Computed values

PBE predicts that ScGaAl2O6 [R3] has an enthalpy of mixing ΔH_mix from the R3c end members ScAlO₃ and GaAlO₃ of 12.13 meV atom⁻¹.